Relaxed structures from a DFT study of one Ta atom on free-standing pristine monolayer 1H-MoS2, at 2% biaxial tension

They can include metastable forms and reference structures, such as a clean host or a free molecule. Learned potentials proposed many of the starting structures, and made any amorphous part.

A slab (Mo27S54Ta, net moment 3 μB), relaxed in r2SCAN+rVV10:
82
Lattice="14.5613 8.407 0 -14.5613 8.407 0 0 0 17" pbc="T T F"
S 12.944 8.502 6.283
S -3.377 14.847 7.419
S 0.139 14.847 7.419
S -3.226 3.783 7.487
S -0.008 3.783 7.485
S -11.261 6.532 7.536
S 8.022 6.531 7.536
S -3.239 9.339 7.544
S 0.001 9.341 7.544
S -4.885 12.116 7.523
S -1.619 12.115 7.501
S 1.647 12.117 7.523
Ta -1.62 1.867 7.635
S 3.283 3.728 7.595
S -8.075 6.541 7.566
S 4.837 6.541 7.565
S -4.872 6.561 7.559
S -1.618 6.583 7.551
S 1.634 6.563 7.558
S -9.63 9.338 7.569
S -6.456 9.346 7.559
S 3.218 9.347 7.559
S 6.391 9.338 7.569
S -12.776 9.38 7.552
S 9.536 9.379 7.551
S -8.093 12.139 7.561
S 4.855 12.14 7.562
S 8.041 12.135 7.595
Mo -1.619 15.8 8.721
Mo -12.894 7.472 9.031
Mo 9.655 7.47 9.03
Mo -3.255 13.068 9.021
Mo 0.017 13.068 9.021
Mo -8.11 4.682 9.112
Mo -4.887 4.709 9.098
Mo 1.65 4.711 9.097
Mo 4.872 4.682 9.111
Mo -1.616 4.75 9.084
Mo -9.669 7.476 9.105
Mo -6.468 7.49 9.102
Mo -3.24 7.488 9.093
Mo 0.003 7.489 9.093
Mo 3.23 7.491 9.102
Mo 6.43 7.476 9.104
Mo -11.194 10.248 9.143
Mo 7.955 10.248 9.144
Mo -8.046 10.277 9.112
Mo -4.842 10.28 9.086
Mo -1.619 10.279 9.07
Mo 1.604 10.281 9.086
Mo 4.807 10.278 9.113
Mo -6.479 13.071 9.077
Mo 3.24 13.072 9.078
Mo 0.423 2.028 9.193
Mo 10.897 10.431 9.194
S -1.62 1.022 10.013
S 11.4 6.601 10.448
S -0.077 15.009 10.448
S 3.27 3.752 10.648
S -8.078 6.545 10.65
S 4.84 6.545 10.649
S 8.09 6.526 10.601
S -4.869 6.561 10.639
S -1.618 6.577 10.637
S 1.631 6.562 10.639
S -6.433 9.353 10.645
S -3.225 9.359 10.625
S -0.013 9.36 10.625
S 3.195 9.354 10.645
S -8.064 12.156 10.642
S -4.833 12.166 10.604
S -1.619 12.176 10.572
S 1.595 12.167 10.604
S 4.826 12.156 10.642
S 8.053 12.159 10.649
S 3.232 14.935 10.601
S -3.276 3.854 10.67
S 0.042 3.857 10.671
S -12.782 9.237 10.716
S 9.541 9.234 10.717
S -9.61 9.32 10.677
S 6.371 9.319 10.677

A slab (Mo27S54Ta, net moment 3 μB), relaxed in r2SCAN+rVV10:
82
Lattice="14.5613 8.407 0 -14.5613 8.407 0 0 0 17" pbc="T T F"
S 12.944 8.812 5.877
Ta -1.619 1.787 7.553
S -3.202 3.702 7.943
S -0.036 3.703 7.942
S 1.592 0.933 8.033
S 3.244 3.723 7.991
S 6.469 3.74 7.981
S -11.327 6.543 7.99
S -8.095 6.542 7.978
S -4.861 6.54 7.975
S -1.619 6.543 7.977
S 1.623 6.54 7.975
S 4.857 6.542 7.979
S 8.09 6.544 7.99
S 11.336 6.591 7.991
S -9.718 9.344 7.99
S 6.481 9.344 7.991
S 9.731 9.34 8.033
S -6.475 9.353 7.974
S -3.238 9.351 7.97
S 0 9.351 7.97
S 3.237 9.352 7.974
S 4.855 12.146 7.982
S 8.079 12.13 7.991
S -4.851 12.164 7.976
S -1.619 12.167 7.973
S 1.613 12.163 7.976
S -0.013 14.997 7.991
Mo -8.09 4.675 9.519
Mo -4.862 4.668 9.51
Mo -1.619 4.687 9.526
Mo 1.623 4.668 9.509
Mo 4.852 4.675 9.518
Mo 8.086 4.673 9.517
Mo -12.939 7.473 9.536
Mo -9.704 7.474 9.524
Mo -6.474 7.48 9.508
Mo -3.239 7.478 9.506
Mo 0.001 7.478 9.507
Mo 3.236 7.48 9.508
Mo 6.467 7.474 9.524
Mo 9.701 7.473 9.537
Mo 12.942 7.536 9.521
Mo -11.32 10.273 9.548
Mo -8.09 10.278 9.517
Mo -4.853 10.287 9.508
Mo -1.619 10.288 9.506
Mo 1.615 10.287 9.508
Mo 4.852 10.278 9.517
Mo 8.082 10.273 9.549
Mo -3.231 13.101 9.514
Mo -0.006 13.1 9.515
Mo 3.237 13.08 9.518
Mo 0.058 1.895 9.646
Mo 11.266 10.301 9.646
S -4.862 6.542 11.042
S 1.624 6.541 11.042
S -1.619 6.559 11.049
S -6.466 9.348 11.047
S 3.227 9.348 11.047
S -3.236 9.351 11.041
S -0.002 9.351 11.041
S -4.848 12.154 11.048
S -1.619 12.157 11.045
S 1.61 12.154 11.048
S -1.619 0.95 11.099
S 6.47 3.739 11.054
S -6.469 3.753 11.061
S -3.24 3.803 11.092
S 0.002 3.803 11.091
S 3.231 3.752 11.061
S -8.083 6.544 11.054
S 4.845 6.544 11.054
S 8.079 6.528 11.062
S 11.344 6.56 11.058
S -12.887 9.292 11.123
S -9.69 9.339 11.066
S 6.452 9.339 11.066
S 9.649 9.292 11.123
S 4.853 12.145 11.054
S 3.244 14.935 11.062
S -0.021 14.967 11.057

A slab (Mo27S54Ta, net moment 3 μB), relaxed in r2SCAN+rVV10:
82
Lattice="14.5613 8.407 0 -14.5613 8.407 0 0 0 17" pbc="T T F"
S -12.181 9.081 6.462
S 3.293 3.792 7.001
S -9.435 9.29 7.043
S 1.651 12.174 7.042
S 3.5 14.774 6.98
S -0.05 15.227 6.983
S -7.949 6.472 7.139
S 1.613 6.541 7.072
S 4.862 6.54 7.097
S 11.202 6.539 7.138
S -1.622 6.557 7.101
S -6.38 9.302 7.131
S 3.241 9.347 7.08
S -3.218 9.35 7.107
S 0.004 9.362 7.054
S -8.037 12.121 7.101
S -4.857 12.134 7.118
S 4.942 12.088 7.134
S -1.619 12.197 7.053
S 0.007 3.572 7.233
S -4.806 6.488 7.19
S 8.044 6.52 7.155
S 6.437 9.317 7.171
S 9.529 9.313 7.239
S 12.491 9.333 7.199
S 8.129 12.11 7.234
S -3.251 3.693 7.326
Ta 0.298 0.971 7.438
Mo -12.656 7.362 8.392
Mo -11.164 10.258 8.402
Mo 0.024 13.163 8.528
Mo 4.873 4.646 8.603
Mo 1.685 4.678 8.612
Mo -9.591 7.421 8.603
Mo 0.003 7.506 8.614
Mo 3.223 7.477 8.613
Mo -7.994 10.253 8.65
Mo -1.589 10.32 8.598
Mo 1.614 10.303 8.584
Mo 3.303 13.045 8.611
Mo -3.244 13.074 8.639
Mo -1.57 4.806 8.742
Mo 6.423 7.439 8.69
Mo 9.593 7.427 8.743
Mo -6.401 7.462 8.703
Mo -3.196 7.506 8.675
Mo 12.76 7.48 8.682
Mo 4.821 10.247 8.674
Mo -4.814 10.276 8.662
Mo -6.479 13.054 8.669
Mo 6.508 13.051 8.719
Mo -4.842 4.671 8.789
Mo 7.976 10.24 8.778
Mo 11.028 10.172 8.896
Mo -0.868 2.186 9.263
S 1.453 1.004 9.572
S 0.118 15.049 9.996
S 3.261 3.647 10.074
S -11.244 6.533 10.126
S 1.637 6.558 10.136
S -9.701 9.332 10.089
S 0.018 9.39 10.133
S -1.536 12.209 10.112
S 1.59 12.198 10.095
S -8.044 6.54 10.221
S 4.792 6.49 10.174
S -1.581 6.665 10.233
S -6.412 9.344 10.222
S 3.169 9.34 10.163
S -3.17 9.399 10.183
S -8.098 12.117 10.183
S -4.834 12.131 10.195
S 4.84 12.118 10.212
S -3.308 14.855 10.239
S -3.186 3.761 10.305
S 7.999 6.464 10.251
S -4.794 6.579 10.265
S 6.342 9.284 10.263
S 8.068 12.139 10.306
S 0.078 4.003 10.372
S 9.443 9.234 10.384
S 12.518 9.098 10.538

A slab (Mo27S54Ta, net moment 3 μB), relaxed in r2SCAN+rVV10:
82
Lattice="14.5613 8.407 0 -14.5613 8.407 0 0 0 17" pbc="T T F"
S 0.003 14.425 5.874
Ta 0.003 15.799 7.557
S -12.978 9.308 7.948
S 12.98 9.307 7.947
S -6.476 3.743 7.979
S -3.241 3.74 7.976
S 0.001 3.743 7.979
S 3.242 3.74 7.977
S 6.477 3.743 7.98
S -8.099 6.545 7.992
S 8.1 6.544 7.992
S -4.855 6.553 7.975
S -1.618 6.552 7.971
S 1.619 6.552 7.971
S 4.856 6.553 7.975
S -9.697 9.33 7.993
S -6.473 9.347 7.983
S 6.474 9.347 7.983
S 9.699 9.33 7.992
S -3.231 9.365 7.977
S 0.001 9.368 7.974
S 3.233 9.364 7.977
S -4.853 12.151 7.991
S -1.606 12.2 7.992
S 1.607 12.2 7.992
S 4.854 12.151 7.991
S -3.211 14.948 8.035
S 3.211 14.948 8.035
Mo 0.001 1.887 9.53
Mo -8.085 4.674 9.525
Mo -4.854 4.681 9.508
Mo -1.619 4.678 9.508
Mo 1.62 4.679 9.508
Mo 4.855 4.681 9.509
Mo 8.086 4.674 9.525
Mo -6.47 7.479 9.518
Mo -3.233 7.488 9.508
Mo 0.001 7.489 9.506
Mo 3.235 7.488 9.509
Mo 6.471 7.479 9.518
Mo -11.318 10.276 9.512
Mo -8.09 10.282 9.52
Mo -4.855 10.281 9.518
Mo -1.611 10.301 9.515
Mo 1.613 10.301 9.515
Mo 4.856 10.281 9.518
Mo 8.092 10.282 9.519
Mo 11.319 10.275 9.511
Mo -3.241 13.081 9.538
Mo 0.001 13.146 9.521
Mo 3.242 13.081 9.538
Mo -12.883 7.501 9.65
Mo -9.7 7.474 9.55
Mo 9.701 7.474 9.55
Mo 12.885 7.5 9.648
S -3.242 3.741 11.043
S 3.244 3.742 11.043
S -4.846 6.548 11.048
S 4.847 6.549 11.048
S -1.616 6.552 11.042
S 1.617 6.552 11.042
S -3.228 9.355 11.049
S 0.001 9.358 11.046
S 3.229 9.355 11.049
S -1.621 1.002 11.094
S 1.622 1.003 11.095
S -6.463 3.745 11.055
S 6.465 3.745 11.055
S 0 3.76 11.051
S -8.07 6.54 11.067
S 8.071 6.54 11.068
S -6.472 9.346 11.055
S 6.473 9.346 11.055
S -9.71 9.36 11.063
S 9.712 9.36 11.063
S -4.863 12.135 11.064
S 4.865 12.135 11.063
S -1.597 12.168 11.058
S 1.598 12.168 11.058
S -3.294 14.899 11.125
S 3.296 14.899 11.125
S 0 14.963 11.101

A slab (Mo27S54Ta, net moment 3 μB), relaxed in r2SCAN+rVV10:
82
Lattice="14.5613 8.407 0 -14.5613 8.407 0 0 0 17" pbc="T T F"
S -1.616 1.349 6.794
S 10.969 6.334 6.793
S 0.359 14.742 6.793
S 1.62 0.937 7.03
S -6.461 3.741 7.013
S 3.229 3.741 7.012
S 6.433 3.715 7.009
S -3.262 3.845 7.012
S 0.03 3.845 7.012
S -11.217 6.512 7.011
S -8.058 6.526 7.013
S 4.826 6.526 7.013
S 7.985 6.512 7.011
S -4.853 6.574 7.013
S -1.616 6.588 7.009
S 1.621 6.574 7.013
S -9.708 9.334 7.012
S -6.498 9.325 7.013
S -3.241 9.35 7.013
S 0.009 9.35 7.013
S 3.266 9.325 7.013
S 6.476 9.334 7.013
S 9.709 9.343 7.029
S -4.931 12.068 7.011
S -1.616 12.145 7.029
S 1.698 12.069 7.012
S 4.896 12.122 7.009
Ta 12.944 7.475 7.326
Mo 3.236 1.869 8.546
Mo -3.236 1.979 8.531
Mo 0.004 1.98 8.531
Mo -12.846 7.422 8.531
Mo 9.613 7.422 8.531
Mo -1.616 10.28 8.546
Mo 8.094 10.276 8.546
Mo -3.328 13.023 8.53
Mo 0.095 13.024 8.531
Mo 8.03 4.637 8.55
Mo -8.067 4.661 8.555
Mo -4.864 4.721 8.553
Mo -1.616 4.744 8.551
Mo 1.633 4.721 8.553
Mo 4.835 4.661 8.555
Mo -9.658 7.462 8.553
Mo -6.47 7.475 8.558
Mo -3.234 7.499 8.555
Mo 0.002 7.499 8.555
Mo 3.238 7.475 8.558
Mo 6.425 7.462 8.553
Mo -4.887 10.242 8.553
Mo 1.655 10.243 8.553
Mo -8.109 10.265 8.555
Mo 4.877 10.265 8.555
Mo 3.299 13.044 8.55
Mo 12.945 7.475 9.619
S 1.609 0.93 10.042
S 9.72 9.337 10.042
S -1.616 12.159 10.042
S -6.458 3.734 10.091
S 3.226 3.734 10.091
S 6.437 3.718 10.099
S -3.257 3.822 10.083
S 0.025 3.823 10.083
S -11.239 6.519 10.083
S -8.063 6.525 10.099
S 4.83 6.525 10.099
S 8.007 6.519 10.083
S -4.851 6.571 10.099
S -1.616 6.583 10.099
S 1.619 6.571 10.099
S -9.716 9.335 10.091
S -6.496 9.329 10.099
S 3.264 9.33 10.099
S 6.484 9.335 10.091
S -3.236 9.356 10.091
S 0.004 9.356 10.091
S -4.913 12.084 10.083
S 1.681 12.084 10.083
S 4.892 12.125 10.099
S -1.616 1.287 10.207
S 11.023 6.365 10.206
S 0.306 14.773 10.207

A slab (Mo27S54Ta, net moment 3 μB), relaxed in r2SCAN+rVV10:
82
Lattice="14.5613 8.407 0 -14.5613 8.407 0 0 0 17" pbc="T T F"
S 0.451 3.985 5.875
Ta -0.741 3.297 7.556
S -1.607 0.97 7.946
S -3.19 3.71 7.946
S 1.604 0.943 8.034
S 3.181 3.707 7.992
S -8.098 6.527 7.979
S -4.85 6.54 7.992
S -1.607 6.504 8.035
S 1.575 6.488 7.992
S 4.83 6.513 7.973
S 8.078 6.52 7.971
S -9.715 9.326 7.991
S -6.476 9.324 7.982
S -3.236 9.318 7.992
S -0.007 9.325 7.991
S 3.217 9.314 7.977
S 6.459 9.323 7.971
S 9.702 9.326 7.979
S -8.112 12.123 7.977
S -4.865 12.123 7.975
S -1.622 12.124 7.979
S 1.611 12.13 7.982
S 4.84 12.126 7.975
S 8.083 12.134 7.976
S -3.237 14.927 7.976
S 0.013 14.931 7.992
S 3.225 14.939 7.992
Mo 1.558 4.624 9.521
Mo -4.858 4.665 9.511
Mo 4.828 4.651 9.515
Mo 3.216 7.443 9.515
Mo -9.709 7.455 9.525
Mo -6.478 7.456 9.519
Mo -3.241 7.467 9.55
Mo -0.006 7.465 9.538
Mo 6.457 7.453 9.506
Mo 9.701 7.455 9.507
Mo -11.326 10.256 9.538
Mo -8.094 10.258 9.518
Mo -4.86 10.261 9.518
Mo -1.624 10.265 9.525
Mo 1.611 10.262 9.518
Mo 4.841 10.254 9.508
Mo 8.081 10.261 9.507
Mo 11.309 10.254 9.529
Mo -6.486 13.06 9.508
Mo -3.245 13.06 9.508
Mo -0.007 13.063 9.519
Mo 3.231 13.062 9.518
Mo 6.462 13.061 9.508
Mo -1.615 15.862 9.511
Mo 1.62 15.861 9.55
Mo 0.005 1.791 9.648
Mo -1.672 4.696 9.649
S 4.838 6.518 11.046
S 8.077 6.521 11.042
S 3.227 9.316 11.048
S 6.461 9.322 11.042
S -8.106 12.131 11.048
S -4.867 12.133 11.047
S 4.848 12.12 11.048
S 8.081 12.135 11.043
S -3.237 14.925 11.043
S -3.297 3.693 11.094
S -0.016 3.716 11.1
S 3.204 3.73 11.058
S -8.093 6.516 11.054
S -4.869 6.514 11.062
S 1.606 6.497 11.058
S -1.608 6.601 11.125
S -12.874 9.301 11.125
S -9.696 9.324 11.063
S -6.476 9.326 11.055
S -3.247 9.345 11.067
S 0.001 9.342 11.063
S 9.687 9.317 11.05
S 12.885 9.292 11.094
S -1.63 12.134 11.054
S 1.613 12.13 11.055
S -0.019 14.927 11.062
S 3.244 14.917 11.067
